DFT results

With PET-OMat-S (machine-learned potential), we obtain for Cs2MgCdSbAs in I212121 a transverse speed of sound in a polycrystal of 1.542 km/s and an elastic Debye temperature of 154.5 K. With r2SCAN+SOC, we obtain for the orthorhombic W<sub>6</sub>Ta<sub>5</sub>Ti(001) surface in Immm (13.6 Å thin film) a density of states within about 0.2 eV of the Fermi level of 0.958 states/eV per atom. With GFN1-xTB (tight binding), we obtain for Sn4Ge10SiC in P1 a volume of 23.7 Å³ per atom. Calculations on the point defect v<sub>Sc</sub><sup>0</sup> (site 1 of 2) in monoclinic NbTaSc<sub>2</sub>O<sub>8</sub> in C2 (cell size N<sub>atoms</sub> = 24) with DFT-PBEsol yield a net spin moment of the cell of 3 μB and a largest spin moment on one atom of 0.559 μB. With DFT-PBEsol, we obtain for cubic Cd<sub>4</sub>Na<sub>4</sub>AsP<sub>3</sub> in P-43m a formation energy of -0.29 eV per atom. Calculations on the (11-20) surface of LaYS2 in R-3m (3.9 Å film) with DFT (r2SCAN) (remark: doubtful) yield a density of states within about 0.2 eV of the Fermi level of 0.966 states/eV per atom. Calculations on Mg2CdS2Te in Cm with DFT (r2SCAN) yield a density of states within about 0.4 eV of the Fermi level of 0.066 states/eV per atom. With DFT (r2SCAN), we obtain for VCuAl in I4mm a density of states within about 0.4 eV of the Fermi level of 0.515 states/eV per atom. Calculations on monoclinic InZnRbAs<sub>2</sub> in C2/m with DFT-PBEsol yield a formation energy of -0.31 eV per atom. Calculations on rhombohedral ZnHgSSe in R3m with hybrid DFT (HSE06) yield a calculated widest gap near the Fermi level of 0.876 eV and a calculated gap between filled and empty levels of 0.876 eV. Calculations on the point defect Te<sub>I</sub> in orthorhombic ICl in Cmcm (1 out of 16) with HSE06+D3(BJ) yield a calculated widest gap near the Fermi level of 1.347 eV, a calculated gap between filled and empty levels of 1.347 eV, a net spin moment of the cell of 1 μB and a largest spin moment on one atom of 0.627 μB. Calculations on the orthorhombic CuNiLaCa(010) surface in Amm2 (3.9 Å thin film) with hybrid DFT (HSE06) (remark: doubtful) yield a density of states within about 0.2 eV of the Fermi level of 0.713 states/eV per atom. Calculations on monoclinic Al<sub>4</sub>Se<sub>3</sub>STe<sub>2</sub> in Cm with hybrid DFT (HSE06) yield a calculated band gap of 3.34 eV. Calculations on the point defect v<sub>Sc</sub><sup>0</sup> in tetragonal TaHfScO<sub>6</sub> in P4<sub>2</sub>nm (36-atom supercell, referenced to the pure elements) with MACE-MPA-0 (machine-learned potential) yield a formation energy of 12.83 eV. With r2SCAN+rVV10, we obtain for Ba3RuFe2O9 in P-3m1 a density of states within about 0.4 eV of the Fermi level of 0.195 states/eV per atom, a spin polarisation near the Fermi level of 36.79 % and a largest spin moment on one atom of 3.655 μB. With DFT (r2SCAN), we obtain for the point defect Li<sub>Cu</sub> in tetragonal Cu<sub>2</sub>Ag<sub>3</sub> in I4/mmm (1 out of 10) a substitution energy of -0.37 eV. Calculations on the tetragonal Zn<sub>4</sub>AgLa<sub>5</sub>(110) surface in P4/mmm (5.3 Å thin film) with DFT-PBEsol yield a calculated band gap of 0.00 eV. Calculations on the point defect v<sub>Y</sub><sup>0</sup> (site 1 of 2) in orthorhombic InSc<sub>3</sub>Y<sub>2</sub>N<sub>6</sub> in Pmm2 (24-atom supercell, referenced to the pure elements) with DFT-PBEsol (remark: doubtful) yield a formation energy of 9.29 eV. With hybrid DFT (HSE06), we obtain for Ga substituting for Zn in Mg4Zn3O7 in R3 (1 in 6) a calculated widest gap near the Fermi level of 3.802 eV and a calculated gap between filled and empty levels of 0.000 eV. With PET-OMAD-S (machine-learned potential), we obtain for the tetragonal MoV<sub>2</sub>Nb(110) surface in P4/mmm (4.3 Å thin film) a surface energy of 2.42 J/m². With DFT-PBEsol, we obtain for trigonal RhKSe<sub>2</sub> in P-3m1 a volume of 22.6 Å³ per atom. Calculations on P substituting for C in Al4CO4 in Cmc21 (1 in 6) with PET-OMAD-S (machine-learned potential) yield a substitution energy of 0.59 eV. Calculations on the trigonal Y<sub>3</sub>PTe<sub>2</sub>(10-10) surface in P-3m1 (3.6 Å thin film) with DFT-PBEsol yield a surface energy of 1.07 J/m². With DFT (r2SCAN), we obtain for rhombohedral Ag<sub>4</sub>GeSb<sub>3</sub>Te<sub>8</sub> in R-3m a lattice constant a of 8.562 Å and a lattice constant c of 20.85 Å.